crystal, symmetry, system, functional, result, expt.
rhombohedral NaTlS, "R-3m, rhombohedral", -, r²SCAN+rVV10, V/N 26.3 A^3/atom, -
orthorhombic Mg₂NbNi₃As₃, "Imm2, orthorhombic", -, r²SCAN, V/N 15.6 A^3/atom, -
monoclinic Tl₂Ti₂O₅, "C2/c, monoclinic", -, r²SCAN+U, V/N 15.4 A^3/atom, -
Na4(CO3)F2, P1, -, r²SCAN, V/N 12.4 A^3/atom, -
hexagonal MnWN₂, "P6₃/mmc, hexagonal", -, r²SCAN, theoretical lowest direct bandgap 1.33 eV, -
orthorhombic BaReO₃N, "Pnma, orthorhombic", -, HSE06, theoretical electronic band gap 4.80 eV, -
monoclinic Ga₂CrS₂Cl₂, "Cm, monoclinic", "bands: r2scan, kelvin: 600", "r²SCAN+DMFT on the frontier bands at 600 K, paramagnetic", Eg from paramagnetic frontier-band DMFT 5.4 eV; long-lived local moment along one axis from paramagnetic DMFT on the frontier bands 4 Bohr magnetons, -
orthorhombic Yb₂Al₃Sn₃, "Pmmm, orthorhombic", -, r²SCAN, V/N 21.9 A^3/atom, -
tetragonal lutetium oxychloride, "P4/nmm, tetragonal", -, r²SCAN+D4, volumetric mass density 7.87 g/cm^3; E_hull (compound itself excluded from the hull) 60 meV atom⁻¹, -
hexagonal MoCo₃B₂, "P6/mmm, hexagonal", -, r²SCAN, V/N 9.4 A^3/atom, -
orthorhombic BaYFe₂O₅, "Pmma, orthorhombic", -, r²SCAN, enthalpy of formation -2.55 eV/atom, -
orthorhombic sulfur dioxide, "Aea2, orthorhombic", -, r²SCAN+rVV10, volumetric mass density 2.09 g/cm^3; E_hull (compound itself excluded from the hull) -32 meV atom⁻¹; atomization energy per atom 3.99 eV/atom, SO2 (phase not stated): density 1.928 g/cm³ (82 K)
rhombohedral AgScS₂, "R-3m, rhombohedral", -, r²SCANh, theoretical electronic band gap 2.38 eV, -
FeMoO4, F-43m, -, GGA-PBE, net magnetic moment μ 0.67 Bohr magnetons per atom, -
orthorhombic K₂RuNbO₆, "Imma, orthorhombic", -, GGA-PBEsol, volumetric mass density 4.31 g/cm^3, -
CrNbVO6, Pc, -, HSE06, largest atom-resolved magnetic moment 2.42 Bohr magnetons; magnetic polarization J 0.49 T; FM stabilisation energy against the most favourable competing order 3 meV per magnetic atom, -